Calculated properties

AlInBaO4 (R3m) / PBEsol / ΔEf -2.21 eV atom⁻¹
Ga3As2Sb (Imm2) / PBEsol (remark: doubtful: the gap is so narrow that the bands may be crossed or inverted) / computed band gap Eg 0.06 eV
CuPt-ordered GaInAs2 (R3m) / MACE-MPA-0+D3(BJ) (machine-learned potential) / V/N 25.9 Å^3/atom
α-Sn2P2O7 / PBEsol / ΔEf -1.99 eV atom⁻¹
Al2ScGaO6 (R3), biaxial ε∥ = +1%, (0001) plane / LDA / computed band gap Eg 4.27 eV
Sr3P2As4I4 (P3m1) / PBEsol / DOS near EF (about ±0.4 eV) 0.600 states/eV per atom
Ti3ZrN4 (Pm-3m) / vdW-DF-C09 / V/N 10.1 Å^3/atom
MnCdTe2 (P-3m1) / HSEsol / magnetic moment per atom 1.25 μB/atom